[r2SCAN ΔSCF] h-BN (space group P63/mmc), O on N's site next to O on N's site, at the measured lattice, charge 0, atom: B with 1 O at 1.36 Å, 1 N at 1.51 Å and 1 B at 1.70 Å, 1.4 Å from the defect (remark: such values missed their lab check, which had only other elements): B 1s XPS chemical shift relative to the defect-free host = 0.18 eV, B 1s BE shift due to initial-state effects, relative to the perfect lattice = 0.33 eV, final-state term of the B 1s CLS (referenced to the defect-free bulk) = -0.15 eV
[HSE06 ΔSCF on r2SCAN geometries] cubic BAs (space group F-43m), As on B's site next to a vacancy of B, charge -1, atom: B with 4 As at 2.05 to 2.08 Å, 3.4 Å from the defect (remark: such values missed their lab check, which had only other elements; one k-point can split like atoms by about 0.3 eV): B 1s XPS chemical shift relative to the defect-free host = -0.70 eV